Computed values

Crystal; Space group; Case; Method; Remark; Energy relative to the R3m ordering with 20% unlike pairs [meV atom⁻¹]
Al₅N₂PAs₂; R3m; R3m-type order, 30% pairs of dissimilar atoms; DFT (r2SCAN); -; -0.830
Ge₄SSeTe₂; R3m; R3m-type order, 10% pairs of dissimilar atoms; DFT (r2SCAN); -; 1.104
MgCd2Sn2Se5; R-3m; R-3m order with 20% unlike pairs; optPBE-vdW; doubtful: it includes the strain energy of another functional's geometry; 0.051